At the PBE level, a (111)-oriented surface of ruthenium (space group Fm-3m) (13.2 Å film) shows a N(E) within ~0.2 eV of EF of 1.336 states/eV per atom. According to HSE06@PBE, a sheet of boron nitride (space group Fmm2) (3 layers) has an electron affinity χ of 1.39 eV. Experiment gives BN (cubic, F-43m) an electron affinity of -0.3 eV. At the PET-OMat-S (machine-learned potential) level, Ag₂As₂S₃Te₃ (space group Cm) shows a formation energy of 0.03 eV per atom. According to WC, neutral interstitial platinum in orthorhombic platinum silicide (32-atom cell, Si-rich) (remark: doubtful: it includes the strain energy of another functional's geometry) has a ΔEf of 2.89 eV.